First-principles data

Crystal & Symmetry & Case & Theory & Remark & Nearest-neighbour Rh–F distance, charge state -4 [Å] & Rhodium displacement from the lattice site in the -4 charge state [Å] \\
\hline
alpha-AlF3 & R-3c, #167 & Rh(Al) defect & DD-RSH-CAM & this charge state isn't settled & 2.01 & 0.37 \\